First-principles data

According to r²SCAN+rVV10, C8H14INO2Si (space group P21) has a mean atoms-in-molecules (AIM) charge on N of -1.30 e, a mean atoms-in-molecules (AIM) charge on H of 0.07 e, a mean atoms-in-molecules (AIM) charge on Si of 2.95 e, a mean atoms-in-molecules (AIM) charge on C of 0.09 e, a mean atoms-in-molecules (AIM) charge on O of -1.28 e and a mean atoms-in-molecules (AIM) charge on I of -0.73 e.

At the r²SCAN+rVV10 level, LiC5H3O2N4·2H2O (space group P1) shows a mean atoms-in-molecules (AIM) charge on Li of 0.90 e, a mean atoms-in-molecules (AIM) charge on C of 1.18 e, a mean atoms-in-molecules (AIM) charge on O of -1.30 e, a mean atoms-in-molecules (AIM) charge on N of -1.33 e and a mean atoms-in-molecules (AIM) charge on H of 0.53 e.